DFT results

ordered GaP0.5Sb0.5 (#160), (0001) in-plane biaxial strain of +2.4%, no out-of-plane cell relaxation by r²SCAN => mean nearest-neighbour (NN) spacing 2.482 Å, min. Sb–1NN distance 2.610 Å, maximum first-shell bond length around antimony 2.677 Å
CdHg5Te6 (P31m) by GGA-PBEsol => isotropic aggregate VS 1.341 km/s, ΘD (elastic) 138.0 K